ωB97M-V//ωB97X-D3(BJ) gives gaseous InF(OH) (name: fluoro(hydroxo)indium) (remark: not checked against measurements) a vertical ionization energy of 9.33 eV, an IE_ad of 8.31 eV, a vertical first electron affinity of 2.30 eV, an adiabatic electron affinity (AEA) of 2.80 eV and a VDE of the anion of 3.16 eV.
PBE0-D3(BJ)//ωB97X-D3(BJ) gives gaseous IrBr(CO) (name: bromo(carbonyl)iridium) (remark: not checked against measurements) a vertical ionization energy of 9.32 eV, an IE_ad of 9.00 eV, a vertical first electron affinity of 3.04 eV, an adiabatic electron affinity (AEA) of 3.20 eV and a VDE of the anion of 3.30 eV.
r2SCAN-D4//ωB97X-D3(BJ) gives gaseous NHMe (name: methylaminyl radical) (remark: not checked against measurements) a vertical ionization energy of 10.35 eV, an adiabatic ionisation energy to the rearranged cation of 6.19 eV, a vertical first electron affinity of 0.10 eV and a VDE of the anion of 0.28 eV.
PBE0-D3(BJ)//ωB97X-D3(BJ) predicts that gaseous Co(SiCl3)(CO)2 (name: dicarbonyl(trichlorosilyl)cobalt) (remark: not checked against measurements; a ground state's spin is unsure) has a vertical ionization energy of 8.31 eV, an IE_ad of 7.21 eV, a vertical first electron affinity of 1.60 eV and an adiabatic electron affinity (AEA) of 2.65 eV.
r2SCAN-D4//ωB97X-D3(BJ) predicts that gaseous Sn(SH)3 (name: tris(sulfanyl)tin) (remark: not checked against measurements) has a vertical ionization energy of 7.99 eV, an IE_ad of 7.29 eV, a vertical first electron affinity of 2.24 eV, an adiabatic electron affinity (AEA) of 3.01 eV and a VDE of the anion of 3.43 eV.
PBE0-D3(BJ)//ωB97X-D3(BJ) predicts that gaseous As(O)H2 (name: dihydridooxoarsenic) (remark: not checked against measurements) has a vertical ionization energy of 10.18 eV, an IE_ad of 9.24 eV, a vertical first electron affinity of 1.87 eV, an adiabatic electron affinity (AEA) of 2.11 eV and a VDE of the anion of 2.20 eV.
B2GP-PLYP-D3(BJ)//ωB97X-D3(BJ) gives gaseous COS (name: carbonyl sulfide) a vertical ionization energy of 11.29 eV and an IE_ad of 11.13 eV.
CCSD(T)//ωB97X-D3(BJ) gives gaseous ScCl3(PH3) (name: trichloro(phosphine)scandium) (remark: not checked against measurements) a vertical ionization energy of 11.17 eV, an IE_ad of 10.18 eV, a vertical first electron affinity of 0.21 eV, an adiabatic electron affinity (AEA) of 0.92 eV and a VDE of the anion of 1.49 eV.
CCSD(T)//ωB97X-D3(BJ) predicts that gaseous GeMeI3 (name: triiodo(methyl)germane) (remark: not checked against measurements) has a vertical ionization energy of 9.29 eV, an adiabatic ionisation energy to the rearranged cation of 8.99 eV and an adiabatic electron affinity (AEA) of 1.93 eV.
PBE0-D3(BJ)//ωB97X-D3(BJ) gives gaseous Ru(PMe3) (name: (trimethylphosphine)ruthenium) (remark: not checked against measurements) a vertical ionization energy of 5.63 eV, an IE_ad of 5.45 eV, a vertical first electron affinity of 0.40 eV, an adiabatic electron affinity (AEA) of 0.50 eV and a VDE of the anion of 0.36 eV.
ωB97M-V//ωB97X-D3(BJ) gives gaseous Zr(NMe2)(OH) (name: (dimethylamido)(hydroxo)zirconium) (remark: not checked against measurements; a ground state's spin is unsure; spin-contaminated) a vertical ionization energy of 5.91 eV, an IE_ad of 5.66 eV, a vertical first electron affinity of 0.27 eV and an adiabatic electron affinity (AEA) of 0.47 eV.
ωB97M-V//ωB97X-D3(BJ) gives gaseous Rh(acac)(C4H6) (name: (acetylacetonato)(butadiene)rhodium) (remark: not checked against measurements) a vertical ionization energy of 7.45 eV, an IE_ad of 7.17 eV, an adiabatic electron affinity (AEA) of 0.29 eV and a VDE of the anion of 1.07 eV.
ωB97M-V//ωB97X-D3(BJ) predicts that gaseous AsH2(SiH3) (name: (silyl)arsine) (remark: not checked against measurements) has a vertical ionization energy of 9.70 eV and an IE_ad of 8.87 eV.
PBE0-D3(BJ)//ωB97X-D3(BJ) predicts that gaseous IrBr (name: iridium monobromide) (remark: not checked against measurements) has a vertical ionization energy of 8.79 eV and an IE_ad of 8.80 eV.
ωB97M-V//ωB97X-D3(BJ) gives gaseous MoO2Cl(NH2) (name: amidochlorodioxomolybdenum) (remark: not checked against measurements) a vertical ionization energy of 10.95 eV, an IE_ad of 10.36 eV and a vertical first electron affinity of 0.95 eV.
B2GP-PLYP-D3(BJ)//ωB97X-D3(BJ) predicts that gaseous BH2(tBu) (name: (tert-butyl)borane) has a vertical ionization energy of 10.32 eV.
B2GP-PLYP-D3(BJ)//ωB97X-D3(BJ) gives gaseous BCl(PH3) (name: chloro(phosphine)boron) (remark: not checked against measurements; a ground state's spin is unsure; the neutral has a lower form) a vertical ionization energy of 8.97 eV, an IE_ad of 6.82 eV and an adiabatic electron affinity (rearranged anion) of 3.11 eV.
r2SCAN-D4//ωB97X-D3(BJ) predicts that gaseous AsCl2Br (name: bromodichloroarsine) (remark: this method's mean absolute error is over its lab check's limit) has a vertical ionization energy of 10.25 eV.
CCSD(T)//ωB97X-D3(BJ) gives gaseous SiHCl (name: chlorosilylene) a vertical ionization energy of 9.53 eV, an IE_ad of 9.17 eV and an adiabatic electron affinity (AEA) of 1.13 eV.
PBE0-D3(BJ)//ωB97X-D3(BJ) gives gaseous Nb(NtBu)(OH)3 (name: (tert-butylimido)trihydroxoniobium) (remark: not checked against measurements) a vertical ionization energy of 9.08 eV, an IE_ad of 8.16 eV, an adiabatic electron affinity (AEA) of -0.05 eV and a VDE of the anion of 1.09 eV.
r2SCAN-D4//ωB97X-D3(BJ) predicts that gaseous Sb(SiMe3)3 (name: tris(trimethylsilyl)antimony) (remark: not checked against measurements) has a vertical ionization energy of 7.33 eV and an IE_ad of 6.58 eV.
ωB97M-V//ωB97X-D3(BJ) gives gaseous MgF(NH2) (name: amidofluoromagnesium) (remark: not checked against measurements) a vertical ionization energy of 9.28 eV, an IE_ad of 9.00 eV, a vertical first electron affinity of 0.03 eV, an adiabatic electron affinity (AEA) of 0.30 eV and a VDE of the anion of 0.87 eV.
ωB97M-V//ωB97X-D3(BJ) predicts that gaseous SiHClI2 (name: chlorodiiodosilane) has a vertical ionization energy of 9.69 eV.
r2SCAN-D4//ωB97X-D3(BJ) gives gaseous SiMe3(OCH2CF3) (name: trimethyl(2,2,2-trifluoroethoxy)silane) (remark: not checked against measurements) a vertical ionization energy of 9.54 eV and an IE_ad of 9.10 eV.